{"compound": "C interstitial near the SiO2/4H-SiC(11-20) interface", "system": "host: amorphous SiO2, depth from interface 1: 4.7 Å, coordination at charge +2: 2 O + 1 Si, at charge -2: 1 O + 2 Si", "method": "DFT-r2SCAN", "remark": "one site in one model; one charge is only metastable; not converged with the cell's size; the same calculation in HSE06 missed its lab check", "-1/-2 trap level above the valence band edge of 4H-SiC [eV]": 3.11}
{"compound": "a C dangling bond (backed by three Si) near the interface of Al2O3 on 4H-SiC(0001)", "system": "1.0 Å into the 4H-SiC from interface 2, the C face, (000-1), of 4H-SiC against Al2O3", "method": "DFT-HSE06", "remark": "one site in one model; one charge is only metastable; this method failed its lab check", "+1/0 trap level above the valence band edge of 4H-SiC [eV]": -0.20, "(+1/0) level below EC of 4H-SiC [eV]": 3.33, "Et − Ev (+1/0), a-Al2O3 [eV]": 2.27, "EC − Et (+1/0, a-Al2O3) [eV]": 3.17}